Within PET-MAD-S 1.6 (machine-learned potential), HgCl2 in #225 (remark: doubtful: it includes the strain energy of another functional's geometry) is found to have an energy relative to the Pnma structure of 238.3 meV/atom. CO2 in #136 was studied in SCAN (remark: doubtful: it includes the strain energy of another functional's geometry), where its energy relative to the Pnma structure equals -4.69 meV/atom.